| compound | case | functional | remark | result |
|---|---|---|---|---|
| amorphous InGaZnO_x (In/Ga/Zn molar ratio 1/4/1) | O atom (bonded to 3 Ga; 3.15 Å from the defect) at interstitial H (charge -1; as a hydroxyl; nearest metals Ga at 2.4 Å, Zn at 2.5 Å, Ga at 2.8 Å, In at 2.8 Å and Zn at 3.0 Å) | HSE06 on r²SCAN geometries | such values missed their lab check; a learned potential made the glass; metals trap two of the electrons, and in HSE06 such forms are almost never as stable as charge +1 | quadrupole coupling C_Q of ¹⁷O 5.18 MHz |
| amorphous ternary oxide containing indium and gallium in a mole ratio of 1 to 2 | O atom (bonded to 2 In and 2 Ga; 3.40 Å from the defect) at interstitial H (charge +1; as a hydroxyl; nearest metals Ga at 2.3 Å, Ga at 2.5 Å, Ga at 2.6 Å, In at 2.8 Å and In at 2.9 Å) | HSE06 on r²SCAN geometries | such values missed their lab check; a learned potential made the glass | quadrupole coupling C_Q of ¹⁷O 1.71 MHz |
| amorphous ternary oxide containing gallium and zinc in a mole ratio of 1 to 1 | O atom (bonded to 1 Ga and 2 Zn at 1.88 to 1.96 Å), defect-free quenched configuration #4 | DFT (r2SCAN) | such values missed their lab check; a learned potential made the glass | quadrupole coupling C_Q of ¹⁷O 4.57 MHz; field-gradient asymmetry η 0.12 |
| amorphous ternary oxide containing indium and zinc in a mole ratio of 2 to 1 | O atom (bonded to 3 In at 2.02 to 2.07 Å), defect-free quenched configuration #6 | HSE06 on r²SCAN geometries | such values missed their lab check; a learned potential made the glass | quadrupole coupling C_Q of ¹⁷O 5.41 MHz |
| amorphous ternary oxide containing indium and gallium in a mole ratio of 1 to 5 | O atom (bonded to 4 Ga; 2.60 Å from the defect) at an O vacancy holding two H (charge 0; as two H on metals; the missing O was bonded to 3 Ga; nearest metals Ga at 1.9 Å, Ga at 1.9 Å, Ga at 2.1 Å, Ga at 3.1 Å and Ga at 3.6 Å) | DFT (r2SCAN) | such values missed their lab check; a learned potential made the glass | quadrupole coupling C_Q of ¹⁷O -4.54 MHz; field-gradient asymmetry η 0.74 |